Simulation summary

LaZnSn (P63/mmc), Hf substituting for La (site 1 of 2), 1 in 12 / rev-vdW-DF2 / density of states N(E) averaged over approximately E_F ± 0.4 eV 0.347 states/eV per atom
SnGe3Si (Cm), P substituting for Ge (site 1 of 6), 1 in 18 / PBEsol+D3 / calculated electronic gap between occupied and empty levels 0.000 eV
Sc₂Nb₃Ge₃ (Amm2), Sb-on-Ge substitution (site 2 of 4), 1 of 12 replaced / HSE / density of states N(E) averaged over approximately E_F ± 0.4 eV 0.402 states/eV per atom
YAgIn₅ (P4/mmm), Zn-on-In substitution (12-fold site), 1 of 20 replaced / vdW-DF-cx (remark: doubtful: it includes the strain energy of another functional's geometry) / energy of substitution 0.10 eV
HfZr₂Ag, (110)-oriented slab, ca. 9 Å thick, outermost zirconium exchanged for niobium / PBEsol+DMFT / calculated bandgap 0.00 eV
akimotoite (magnesium metasilicate), Y-on-Mg substitution, 1 of 8 replaced / r2SCAN+D3(BJ)-ATM (remark: doubtful: the run may have ended in a false, metastable or unconverged electronic or spin state) / total spin magnetic moment of the cell 0.926 Bohr magnetons / largest on-site spin moment 0.329 Bohr magnetons
Hf₃Mn₂Ir (P4/mmm), (101) facet, 12.0 Å thin film / GGA-PBEsol / WF 3.62 eV
Sc₂TiGa₉ (P4/mmm) / HSE / density of states N(E) averaged over approximately E_F ± 0.4 eV 0.328 states/eV per atom